DFT results

crystal & space group & system & theory & surface energy of the lowest termination of (201) [J/m²] \\
\hline
Bi2O3 & P-421c & face: (2 0 1) & r²SCAN & 0.53 \\